Cd4HgSeTe4 (I4mm) by DFT (PBEsol) => ΔH<sub>f</sub> -0.25 eV/atom
orthorhombic CdSnAs<sub>2</sub> (Amm2) by SG4 (remark: doubtful: it includes the strain energy of another functional's geometry) => ΔH<sub>f</sub> 0.00 eV/atom; vs experimental value: CdSnAs2 (I-42d): formation enthalpy -60.7 kJ/mol
orthorhombic Ag<sub>2</sub>GeO<sub>3</sub> (Imm2) by DFT (PBEsol) => ΔH<sub>f</sub> -0.77 eV/atom
tetragonal CsRbCu<sub>2</sub>F<sub>6</sub> (I422) by DFT (r2SCAN) => ΔH<sub>f</sub> -2.30 eV/atom
Sr2CdSb2 (Cmc21) by vdW-DF-cx => ΔH<sub>f</sub> -0.94 eV/atom
orthorhombic LaFeSi<sub>2</sub> (Cmcm) by DFT (r2SCAN) => ΔH<sub>f</sub> -0.54 eV/atom
orthorhombic KInTe (Cmcm) by PET-MAD-S 1.6 (machine-learned potential) => ΔH<sub>f</sub> -0.88 eV/atom
tetragonal Sr<sub>6</sub>SnSiO<sub>2</sub> (P4/mmm) by DFT (PBEsol) => ΔH<sub>f</sub> -1.48 eV/atom
Sc4PtAg3 (P4/mmm) by rev-vdW-DF2 (remark: doubtful: it includes the strain energy of another functional's geometry) => ΔH<sub>f</sub> -0.54 eV/atom
orthorhombic Ni<sub>2</sub>GeSi (Pmc2<sub>1</sub>) by DFT (r2SCAN) => ΔH<sub>f</sub> -0.36 eV/atom
trigonal V<sub>2</sub>Pt<sub>2</sub>Se<sub>7</sub>Te (P3m1), spins ferromagnetic by DFT (r2SCAN) (remark: doubtful: it includes the strain energy of another functional's geometry) => ΔH<sub>f</sub> -0.57 eV/atom
orthorhombic Mo<sub>3</sub>VSe<sub>8</sub> (Pmm2) by DFT (r2SCAN) (remark: doubtful: it includes the strain energy of another functional's geometry) => ΔH<sub>f</sub> -0.74 eV/atom